- HfNiP [P-6m2], (0001) biaxial strain, ε∥ = +2.4%, ε⊥ = 0: PBEsol (remark: without LO-TO splitting) highest phonon wavenumber at q = 0 (without LO–TO splitting) 397 cm⁻¹
- CaMgCu [P4/nmm]: PBEsol volume per atom 22 Å^3/atom
- Hf3TaC2N2 [Cmmm]: PET-OMat-S (machine-learned potential) G_VRH 171.3 GPa, VRH Young's modulus 422.5 GPa, ν_VRH 0.234, aggregate compressional wave velocity VP 6.036 km s⁻¹, polycrystalline transverse sound velocity 3.559 km s⁻¹, Debye temperature from elastic wave velocities 515.8 K
- InAl4N3As2 [R3m]: MACE-MPA-0 (machine-learned potential) G_VRH 35.78 GPa, VRH Young's modulus 96.60 GPa, second-order elastic constant C11 145.8 GPa, second-order elastic constant C12 79.74 GPa, second-order elastic constant C13 77.96 GPa, second-order elastic constant C33 216.8 GPa
- Ga6P2AsSb3 [P3m1]: vdW-DF-cx (remark: doubtful: it includes the strain energy of another functional's geometry) heat of formation -0.2 eV per atom
- ordered PtS0.5Se0.5 [P-4m2], -3% axial strain along [110] at fixed cross-section: PET-OMAD-S (machine-learned potential) (remark: without LO-TO splitting) highest phonon wavenumber at q = 0 (without LO–TO splitting) 438 cm⁻¹
- NbPtGa [F-43m], +2% axial strain in the [001] direction: LDA volume per atom 18 Å^3/atom
- FeRuCuAl3 [I4/mmm]: PBEsol density of states within about 0.4 eV of the Fermi energy 0.702 states/eV per atom, G_VRH 96.75 GPa, VRH Young's modulus 245.1 GPa, highest Γ-point phonon frequency of the simulation cell 377.7 cm⁻¹, E_mix (ref. Fe2CuAl3 and Ru2CuAl3, both P4/mmm) 17.62 meV/atom, ν_VRH 0.266
- NiCu3In2 [P-3m1], +2.4% isotropic strain within the (10-10) plane: LDA (VWN) density of states within about 0.2 eV of the Fermi energy 0.319 states/eV per atom
- ordered Ca0.25Sr0.75S [P4/mmm]: LDA (remark: doubtful) effective mass of electrons 0.39 m_0
- tin(IV) selenide [I-42d]: r2SCAN low-frequency dielectric constant 10; vs experiment: SnSe2 (P-3m1): static permittivity 10 (along c, infrared reflectivity)
- CaCu4In [F-43m]: PET-OMat-S (machine-learned potential) (remark: without LO-TO splitting) highest phonon wavenumber at q = 0 (without LO–TO splitting) 243 cm⁻¹
- ZrAs2O6F2 [P-3m1], at a pressure of 6 GPa: r²SCAN0 calculated lowest direct bandgap 6.842 eV
- TiMo2VSi4 [Pmm2]: PBEsol density of states within about 0.2 eV of the Fermi energy 0.556 states/eV per atom, G_VRH 66.12 GPa, VRH Young's modulus 177.5 GPa, ν_VRH 0.342, aggregate compressional wave velocity VP 6.777 km s⁻¹, polycrystalline transverse sound velocity 3.318 km s⁻¹
- Hf3SnO8 [P-43m]: r2SCAN softest optical mode frequency at q = 0 (negative if unstable) 113.2 cm⁻¹, orientation-averaged phonon thermal conductivity at 300 K 3.684 W/m·K, κl,avg (300 K, no isotope scattering) 3.689 W/m·K
- ordered AlP0.5Sb0.5 [R3m], at a pressure of 4 GPa: PBEsol softest optical mode frequency at q = 0 (negative if unstable) 34.00 cm⁻¹, orientation-averaged phonon thermal conductivity at 300 K 13.68 W/m·K, 300 K lattice thermal conductivity (LTC) transverse to the c axis 17.26 W/m·K, κl,avg (300 K, no isotope scattering) 13.79 W/m·K
- CsRbN3I [P4212]: HSE06 calculated Eg 5.2 eV
- ZrWIr6 [P-6m2]: PBEsol density of states within about 0.2 eV of the Fermi energy 0.417 states/eV per atom, G_VRH 196.8 GPa, VRH Young's modulus 494.6 GPa, second-order elastic constant C11 609.6 GPa, second-order elastic constant C12 204.1 GPa, second-order elastic constant C13 186.6 GPa
- ordered SnS0.25Te0.75 [C2/m], in the unit cell of Pb4STe3: HSE06 calculated lowest direct bandgap 0.413 eV
- WMoS4 [P-6m2], +1.5% biaxial strain in the (0001) plane: rev-vdW-DF2 volume per atom 18 Å^3/atom
- Ag2MnSiS3Se [Cm]: LDA maximum atom-resolved spin moment 4.010 μ_B
- tetragonal perovskite lead titanium oxide, +2% isotropic strain within the (100) plane: PBEsol softest optical mode frequency at q = 0 (negative if unstable) 92.43 cm⁻¹, orientation-averaged phonon thermal conductivity at 300 K 4.379 W/m·K, 300 K lattice thermal conductivity (LTC) transverse to the c axis 5.130 W/m·K, lattice thermal conductivity parallel to c (300 K) 2.877 W/m·K, κl,avg (300 K, no isotope scattering) 4.388 W/m·K; vs experiment: unstrained PbTiO3 (P4mm): thermal conductivity 2 W/(m K) (single crystal)
- Nb5Mn [Cmmm]: LDA density of states within about 0.2 eV of the Fermi energy 0.987 states/eV per atom
- Ca3Zn2P4 [C2/m]: PET-MAD-S 1.6 (machine-learned potential) G_VRH 38.62 GPa, VRH Young's modulus 95.83 GPa, ν_VRH 0.241, aggregate compressional wave velocity VP 5.767 km s⁻¹, polycrystalline transverse sound velocity 3.371 km s⁻¹, Debye temperature from elastic wave velocities 407.6 K
- Ti3Ru4Ir [R-3m]: PET-MAD-S 1.6 (machine-learned potential) compression modulus 198 GPa
- VFe3 [Pm-3m], +1% uniaxial strain along [111], other dimensions held: r²SCAN-L (remark: doubtful) calculated Eg 0.0 eV
- ScTlSe2 [P63/mmc]: PBEsol hole effective mass (harmonic mean over directions) 0.223 m_0, G_VRH 27.75 GPa, VRH Young's modulus 70.12 GPa, second-order elastic constant C11 80.93 GPa, second-order elastic constant C12 28.98 GPa
- Mg2CdZnTeSe3 [Pmm2]: GW (G₀W₀@HSE06) calculated Eg 2.9 eV
- Ga5N2PAs2 [R3m]: PET-OMat-S (machine-learned potential) heat of formation -0.1 eV per atom
- ordered Sc0.25In0.5Al0.25N [R-3m]: DD-PBE0 calculated lowest direct bandgap 2.721 eV
- Ag2CuAl [Pmmm]: PBEsol heat of formation 0.0 eV per atom
- Ag2AuSn2 [P3m1]: r2SCAN density ρ 9.756 g/cm3, average nearest-neighbor distance ⟨dNN⟩ 2.813 angstrom, a-axis length 4.611 angstrom, unit-cell parameter c 6.010 angstrom, average nearest-neighbor distance at the 11-coordinate Ag site 3.055 angstrom